Calculated properties

[r²SCAN with semicore states] a-In–Ga–Zn–O with cation ratio In:Ga:Zn = 2:1:1, O atom (bonded to 1 In, 1 Ga and 1 Zn at 1.86 to 2.10 Å), quenched, defect-free, sample ID 3 (remark: such values missed their lab check; a learned potential made the glass): ¹⁷O quadrupolar coupling constant C_Q = 5.14 MHz
[HSE06 on r²SCAN geometries] reduced-density amorphous InGaZnO4 (ρ = 5.24 g cm⁻³), O atom (bonded to 2 In and 1 Ga; 3.82 Å from the defect) at interstitial H (charge -1; as a hydroxyl; nearest metals Zn at 2.3 Å, Zn at 2.6 Å, In at 2.9 Å, In at 3.0 Å and In at 3.3 Å) (remark: such values missed their lab check; a learned potential made the glass; metals trap two of the electrons, and in HSE06 such forms are almost never as stable as charge +1): ¹⁷O quadrupolar coupling constant C_Q = 4.49 MHz
[r2SCAN meta-GGA] a-In–Ga–Zn–O with cation ratio In:Ga:Zn = 2:2:1, O atom (bonded to 1 In, 1 Ga and 2 Zn; 3.42 Å from the defect) at interstitial H (charge -1; as a hydroxyl; nearest metals Zn at 2.5 Å, In at 2.6 Å, In at 2.6 Å, Zn at 2.9 Å and Ga at 3.0 Å) (remark: such values missed their lab check; a learned potential made the glass; metals trap two of the electrons, and in HSE06 such forms are almost never as stable as charge +1; includes a lasting rearrangement of the glass): ¹⁷O quadrupolar coupling constant C_Q = 1.88 MHz, EFG tensor asymmetry = 0.46
[LAK on r²SCAN geometries] amorphous In-Ga-Zn oxide (In:Ga:Zn = 10:1:1), O atom (bonded to 4 In; 2.88 Å from the defect) at interstitial H (charge +1; as a hydroxyl; nearest metals In at 2.6 Å, In at 2.7 Å, In at 2.8 Å, Ga at 3.0 Å and In at 3.2 Å) (remark: such values missed their lab check; a learned potential made the glass): ¹⁷O quadrupolar coupling constant C_Q = 3.09 MHz
[HSE06 on r²SCAN geometries] a-In–Ga–Zn–O with cation ratio In:Ga:Zn = 1:1:2, O atom (bonded to 1 In, 1 Ga and 2 Zn; 2.96 Å from the defect) at interstitial H (charge +1; as a hydroxyl; nearest metals In at 2.5 Å, Zn at 2.5 Å, In at 2.7 Å, In at 2.7 Å and Zn at 2.7 Å) (remark: such values missed their lab check; a learned potential made the glass): ¹⁷O quadrupolar coupling constant C_Q = -2.46 MHz
[r2SCAN meta-GGA] a-In–Ga–Zn–O with cation ratio In:Ga:Zn = 4:2:3, O atom (bonded to 2 In, 1 Ga and 1 Zn; 3.44 Å from the defect) at interstitial H (charge +1; as a hydroxyl; nearest metals In at 2.6 Å, In at 2.7 Å, Zn at 2.9 Å, In at 3.2 Å and In at 3.3 Å) (remark: such values missed their lab check; a learned potential made the glass; the sign means little, as η is near 1): ¹⁷O quadrupolar coupling constant C_Q = -1.94 MHz, EFG tensor asymmetry = 0.94
[HSE06 on r²SCAN geometries] In2O3 in the amorphous state, O atom (neighbours In at 2.09 Å (which has 4 O), In at 2.12 Å (5 O), In at 2.20 Å (7 O), In at 2.54 Å (5 O); 2.68 Å from the defect) at interstitial H (charge -1; as H on metal; nearest metals In at 1.9 Å, In at 1.9 Å, In at 2.7 Å, In at 2.7 Å and In at 3.4 Å) (remark: such values missed their lab check; a learned potential made the glass; usually not the lowest form at this charge; includes a lasting rearrangement of the glass): ¹⁷O quadrupolar coupling constant C_Q = 2.19 MHz, EFG tensor asymmetry = 0.49
[HSE06 on r²SCAN geometries] amorphous In-Ga-Zn oxide (In:Ga:Zn = 4:1:1), O atom (bonded to 2 In and 1 Ga at 1.85 to 2.19 Å), defect-free, quenched sample 2 (remark: such values missed their lab check; a learned potential made the glass): ¹⁷O quadrupolar coupling constant C_Q = 4.81 MHz
[r²SCAN with semicore states] a-In–Ga–Zn–O with cation ratio In:Ga:Zn = 1:3:2, O atom (bonded to 1 In, 1 Ga and 1 Zn at 1.84 to 2.16 Å), quenched, defect-free, sample ID 3 (remark: such values missed their lab check; a learned potential made the glass): ¹⁷O quadrupolar coupling constant C_Q = 4.76 MHz
[r2SCAN meta-GGA] a-GaZnO (Ga:Zn = 1:5), O atom (bonded to 1 Ga and 3 Zn; 2.52 Å from the defect) at interstitial H (charge -1; as a hydroxyl; nearest metals Zn at 2.4 Å, Zn at 2.4 Å, Zn at 2.4 Å, Ga at 2.9 Å and Zn at 2.9 Å) (remark: such values missed their lab check; a learned potential made the glass; metals trap two of the electrons, and in HSE06 such forms are almost never as stable as charge +1): ¹⁷O quadrupolar coupling constant C_Q = 3.15 MHz, EFG tensor asymmetry = 0.21
[r2SCAN meta-GGA] a-In–Ga–Zn–O with cation ratio In:Ga:Zn = 1:2:1, O atom (bonded to 2 In and 2 Zn; 3.00 Å from the defect) at interstitial H (charge -1; as a hydroxyl; nearest metals Zn at 2.3 Å, Ga at 2.4 Å, Zn at 2.9 Å, In at 2.9 Å and Ga at 3.0 Å) (remark: such values missed their lab check; a learned potential made the glass; metals trap two of the electrons, and in HSE06 such forms are almost never as stable as charge +1; includes a lasting rearrangement of the glass): ¹⁷O quadrupolar coupling constant C_Q = 2.43 MHz, EFG tensor asymmetry = 0.78
[HSE06 on r²SCAN geometries] a-In–Ga–Zn–O with cation ratio In:Ga:Zn = 1:3:6, O atom (bonded to 4 Zn; 3.81 Å from the defect) at interstitial H (charge +1; as a hydroxyl; nearest metals Zn at 2.5 Å, In at 2.5 Å, Zn at 2.8 Å, In at 2.8 Å and Zn at 2.8 Å) (remark: such values missed their lab check; a learned potential made the glass): ¹⁷O quadrupolar coupling constant C_Q = -2.33 MHz